[rev-vdW-DF2] SnAs4 (R-3m): V/N = 22 Å³ per atom
[rev-vdW-DF2] InPbPSe (P3m1): V/N = 28 Å³ per atom